{"compound": "TaMo", "space_group": "R-3m", "system": "point defect V_{Mo} (q = 0) (next to 6 Mo and 2 Ta), supercell of 32 atoms, under tantalum-rich conditions", "method": "optB86b-vdW", "remark": "doubtful: it includes the strain energy of another functional's geometry", "formation energy E_f [eV]": 4.07}
{"compound": "AuCu3-type LaBi3", "system": "(111)-oriented surface, 5.8 Å thin film", "method": "LDA (VWN)", "remark": "doubtful: it includes the strain energy of another functional's geometry", "γ_surf [J/m2]": 0.65}
{"compound": "Tl2PbSnTe4", "system": "(100)-oriented film, t_film ≈ 7 Å, surface ∥ parent {0001}_hex", "method": "DFT-PBEsol", "work function φ [eV]": 4.35}
{"compound": "Ge2BiSb3Te8", "space_group": "Pm", "system": "point defect Cu_{i} (q = 0), supercell size: 28 atoms, reference: pure elements", "method": "DFT (LDA)", "remark": "doubtful: it includes the strain energy of another functional's geometry", "formation energy E_f [eV]": 0.36}